{"formula": "Mg7IrPt2", "sg": "P3m1", "xc": "r²SCAN", "plasma energy [eV]": 4.98, "root mean square (RMS) electron velocity on the Fermi surface [×10⁵ m/s]": 7.64, "ρ_0 × λ [×10⁻¹⁶ Ω m²]": 17.1, "min. plasma freq. [eV]": 4.19, "ħω_p (max) [eV]": 5.33, "product of resistivity and electron mean free path along the most favourable axis [×10⁻¹⁶ Ω m²]": 14.9}
{"formula": "NdFe2Si2", "sg": "I4/mmm", "xc": "r²SCAN", "plasma energy [eV]": 3.88, "root mean square (RMS) electron velocity on the Fermi surface [×10⁵ m/s]": 5.95, "ρ_0 × λ [×10⁻¹⁶ Ω m²]": 21.7, "min. plasma freq. [eV]": 3.51, "ħω_p (max) [eV]": 4.54, "product of resistivity and electron mean free path along the most favourable axis [×10⁻¹⁶ Ω m²]": 18.1}
{"formula": "LaIn3", "sg": "I4/mmm", "xc": "r²SCAN", "plasma energy [eV]": 4.16, "root mean square (RMS) electron velocity on the Fermi surface [×10⁵ m/s]": 5.40, "ρ_0 × λ [×10⁻¹⁶ Ω m²]": 16.6, "min. plasma freq. [eV]": 4.03, "ħω_p (max) [eV]": 4.22, "product of resistivity and electron mean free path along the most favourable axis [×10⁻¹⁶ Ω m²]": 16.5}
{"formula": "Mg3Zr", "sg": "P4/nmm", "xc": "r²SCAN", "plasma energy [eV]": 4.80, "root mean square (RMS) electron velocity on the Fermi surface [×10⁵ m/s]": 6.01, "ρ_0 × λ [×10⁻¹⁶ Ω m²]": 15.3, "min. plasma freq. [eV]": 3.55, "ħω_p (max) [eV]": 5.31, "product of resistivity and electron mean free path along the most favourable axis [×10⁻¹⁶ Ω m²]": 13.0}